DFT results

Q: What does GGA-PBEsol give for MgHfPtZn [F-43m] (+0.75% biaxial strain in the (001) plane)?
A: The electronic density of states near the Fermi level (within about 0.2 eV) is 0.452 states/eV per atom, the ⟨v_F⟩ is 4.270 10⁵ m/s, the strain energy per atom is 0.612 meV atom⁻¹ and the mean biaxial stress (tension positive) is 0.807 GPa.

Q: What does GGA-PBEsol give for InBNAs [R3m]?
A: The electronic density of states near the Fermi level (within about 0.2 eV) is 0.179 states/eV per atom.

Task: estimate the WC result for ZnCuAgAu [F-43m].
Answer: electronic density of states near the Fermi level (within about 0.2 eV) 0.278 states/eV per atom and ⟨v_F⟩ 12.60 10⁵ m/s

Q: What does HSE give for Ir5Ru3 [P4/mmm] (remark: doubtful)?
A: The electronic density of states near the Fermi level (within about 0.2 eV) is 0.654 states/eV per atom.

Q: What does AM05 give for LiS8 [C2]?
A: The electronic density of states near the Fermi level (within about 0.2 eV) is 0.295 states/eV per atom.

Q: What does HSE give for SnPd7 [Fm-3m]?
A: The electronic density of states near the Fermi level (within about 0.2 eV) is 0.742 states/eV per atom.

Q: What does r²SCAN give for WTa2SiC4 [P3m1] (biaxial ε_∥ = -1.6%, (0001) plane)?
A: The electronic density of states near the Fermi level (within about 0.2 eV) is 0.449 states/eV per atom, the strain energy per atom is 7.215 meV atom⁻¹ and the mean biaxial stress (tension positive) is -5.905 GPa.

Task: estimate the HSE result for CuNiP2 [P-3m1].
Answer: electronic density of states near the Fermi level (within about 0.2 eV) 0.219 states/eV per atom and ⟨v_F⟩ 8.575 10⁵ m/s